Computed values

Within r2SCAN meta-GGA, LiRh2Si2 (lithium rhodium silicide) in No. 127 (face: (2 1 1), rich: Si) is found to have a surface energy of the lowest termination of (211) at the Si-rich limit of 1.21 J/m².